Calculated properties

hexagonal SrFCl (P6<sub>3</sub>/mmc), (11-20)-oriented surface, 8.2 Å thick; PBE+D3; calculated band gap 5.30 eV
HfTi2C3 (P-3m1), Na substituting for Hf, 1 in 4; TPSS; DOS near E<sub>F</sub> (about ±0.4 eV) 0.274 states/eV per atom
MnCr2S4 (I41/amd), Bi substituting for Mn, 1 in 4; DFT (LDA) (remark: doubtful: the moment doesn't fit the electron count, so bands are partly filled on this k-mesh); total magnetic moment per cell 34.47 Bohr magnetons; max. atomic spin moment m<sub>s</sub> 3.598 Bohr magnetons
rock-salt ScN, (001)-oriented surface, 11.2 Å thick; DFT (r2SCAN); calculated band gap 0.39 eV [measured: bulk ScN (Fm-3m): band gap 0.9 eV]
KNaSb2O6 (R3); DFT (PBEsol); static dielectric constant 8.0
cubic Li<sub>2</sub>ZnGe (F-43m), (110)-oriented surface, 4.3 Å thick; DFT (LDA); surface energy 0.92 J m⁻²
MnBi<sub>2</sub>Te<sub>4</sub>, Sn dopant on a Bi site (Sn<sub>Bi</sub>) in a sheet, doped with 12.5% tin; hybrid DFT (HSE06) (remark: doubtful); work function 5.29 eV
Ta3Nb3Ru2C4 (P-3m1), Ge substituting for Ru, 25% Ge; DFT (r2SCAN); DOS near E<sub>F</sub> (about ±0.4 eV) 0.497 states/eV per atom
BiSbTe3 (Cm), sheet, 1 layer; PBE+D3(BJ); cleavage energy 0.66 J m⁻²
orthorhombic FeNiB<sub>2</sub> (Pmn2<sub>1</sub>), (100)-oriented surface, 4.6 Å thick; RPBE (remark: doubtful: it includes the strain energy of another functional's geometry); surface energy 2.69 J m⁻²
thortveitite (Sc<sub>2</sub>Si<sub>2</sub>O<sub>7</sub>); PBEsol0; calculated band gap 7.19 eV
ordered In$_{0.5}$Ga$_{0.5}$AlO$_3$ (P1); optB88-vdW; calculated band gap 2.24 eV